Task: estimate the RPBE at r2SCAN's lattice result for substitutional Se complexed with an interstitial F atom (Se<sub>Si</sub>–F<sub>i</sub>) in diamond cubic silicon (space group Fd-3m) (0 charge state, slightly distorted from Cs to C1 symmetry).
Answer: bond length F-Si (at the defect, 64-site cell, one k-point) 1.644 Å

Q: What does RPBE at r2SCAN's lattice give for F on O's site next to a vacancy of Si in alpha-quartz SiO2 (space group P3221) (charge -3, C1 symmetry) (remark: further local modes may be missing)?
A: The bond length F-Si (at the defect) is 1.584 Å.